Computed values

Crystal, Space group, System, lab value, Theory, "Proportion of lattice thermal conductivity due to interband phonon tunnelling at room temperature (Boltzmann transport, machine-learned interatomic potential) [%]", Fractional four-phonon scattering rate Γ_4/Γ_tot of heat-carrying phonons at room temperature from the Boltzmann transport equation (BTE) using an ML interatomic potential [%], "MFP below which phonons contribute 50% of κ_lat at room temperature (ML potential, BTE) [nm]", Phonon thermal conductivity along a at room temperature from the BTE with MLIP force constants [W m-1 K-1], MLIP-BTE κ_l ∥ b at room temperature [W m-1 K-1], "c-axis phonon thermal conductivity κ_ph at room temperature (Boltzmann transport equation, MLFF) [W m-1 K-1]"
Cs2 Ga1 Te4 Tl1, C2, temperature: 300, -, "Boltzmann equation in PET-MAD, on a structure that the potential relaxed and DFT didn't", 25.27, 20.1, 3.9, 0.25, 0.22, 0.42
OsGaAl, I4mm, temperature: 300, -, "Boltzmann equation in PET-MAD, on a structure that the potential relaxed and DFT didn't", 0.00, 6.0, 45.9, 18.08, 18.08, 16.85
Cu2 O7 V2, Fdd2, temperature: 300, -, "Boltzmann equation in PET-OMat, on a structure that the potential relaxed and DFT didn't", 24.92, 21.1, 18.3, 1.67, 1.52, 2.49
Ag1 Al4 Cs2 K1 O8, P1̄, temperature: 300, -, "Boltzmann equation in PET-MAD, on a structure that the potential relaxed and DFT didn't", 33.86, 12.3, 2.7, 1.67, 0.49, 1.53
LaIrO3, Cmcm, temperature: 300, -, "Boltzmann equation in PET-MAD, on a structure that the potential relaxed and DFT didn't", 1.23, 6.1, 40.5, 23.09, 11.34, 15.45
Cu1 Li5 Sb2, P4̄m2, temperature: 300, -, "Boltzmann equation in PET-MAD, on a structure that the potential relaxed and DFT didn't", 23.26, 20.6, 5.9, 1.29, 1.29, 1.16
Hf1 O4 Sn1, P2/m, temperature: 300, -, "Boltzmann equation in PET-MAD, on a structure that the potential relaxed and DFT didn't", 2.43, 4.1, 57.9, 15.91, 25.03, 18.16
Ca2 O4 Sn1, Pbam, temperature: 300, -, "Boltzmann equation in PET-MAD, on a structure that the potential relaxed and DFT didn't", 3.37, 4.6, 28.0, 8.16, 7.74, 16.97
MgZn4O5, P3m1, temperature: 300, -, "Boltzmann equation in PET-MAD, on a structure that the potential relaxed and DFT didn't", 1.17, 9.3, 54.0, 30.89, 30.89, 18.96
Ca1 I1 N1 Zn1, Pbca, temperature: 300, -, "Boltzmann equation in PET-MAD, on a structure that the potential relaxed and DFT didn't", 41.57, 15.0, 2.1, 0.75, 1.31, 0.56
Cu3Pd2PtO6, Pmmm, temperature: 300, -, "Boltzmann equation in PET-OMat, on a structure that the potential relaxed and DFT didn't", 1.03, 6.8, 71.3, 24.12, 35.58, 22.05
O8 W3 Zn2, P2₁3, "temperature: 300, grain: 50", -, "Boltzmann equation in PET-MAD, on a structure that the potential relaxed and DFT didn't", 4.33, 5.2, 109.1, 6.55, 6.55, 6.55
Bi1 Rb3 Te3, P2₁3, temperature: 300, -, "Boltzmann equation in PET-MAD, on a structure that the potential relaxed and DFT didn't", 39.81, 8.9, 9.7, 0.20, 0.20, 0.20
zinc blende AlN, -, temperature: 300, "AlN (P63mc): thermal conductivity 170 W/(m K) (manufacturer's data); AlN (wurtzite, P63mc): thermal conductivity 180 W/(m K) (ceramic)", "Boltzmann equation in PET-MAD, on a structure that the potential relaxed and DFT didn't", 0.64, 2.4, 151.3, 289.65, 289.65, 289.65
SbBO4, I-4, temperature: 300, -, "Boltzmann equation in PET-MAD, on a structure that the potential relaxed and DFT didn't", 0.69, 17.8, 44.6, 12.54, 12.54, 8.32
Bi1 Cs4 Sb3, P1̄, temperature: 300, -, "Boltzmann equation in PET-MAD, on a structure that the potential relaxed and DFT didn't", 22.03, 17.3, 9.1, 0.24, 0.42, 0.30
Ba1 O3 Si1, C2/c, temperature: 300, -, "Boltzmann equation in PET-MAD, on a structure that the potential relaxed and DFT didn't", 8.15, 5.4, 31.5, 2.34, 2.42, 2.59
Bi1 Hf1 O6 Sc1 Sr1, Pc, temperature: 300, -, "Boltzmann equation in PET-MAD, on a structure that the potential relaxed and DFT didn't", 35.48, 13.0, 13.0, 1.58, 1.77, 1.59
Ca2 Cd1 O4 V1, P4/mmm, temperature: 300, -, "Boltzmann equation in PET-OMat, on a structure that the potential relaxed and DFT didn't", 4.40, 14.2, 103.8, 8.82, 8.82, 9.11
Ge1 Mo2 O8 W1, Cm, temperature: 300, -, "Boltzmann equation in PET-MAD, on a structure that the potential relaxed and DFT didn't", 1.17, 1.7, 79.0, 16.43, 16.99, 11.43
Ag1 Al4 Ga3 S12 Tl2, P2₁, temperature: 300, -, "Boltzmann equation in PET-MAD, on a structure that the potential relaxed and DFT didn't", 49.43, 10.6, 1.7, 0.35, 0.51, 0.40
Be1 Te2 Zn1, P4̄m2, temperature: 300, -, "Boltzmann equation in PET-MAD, on a structure that the potential relaxed and DFT didn't", 0.41, 9.4, 339.4, 22.51, 22.51, 15.64
Cs1 Ga1 Hg1 Te3, C2/c, temperature: 300, -, "Boltzmann equation in PET-MAD, on a structure that the potential relaxed and DFT didn't", 30.44, 12.8, 19.2, 0.42, 0.42, 0.23
B2 Cs3 O6 Sc1, P2₁, temperature: 300, -, "Boltzmann equation in PET-MAD, on a structure that the potential relaxed and DFT didn't", 43.67, 19.5, 7.3, 0.51, 0.59, 0.36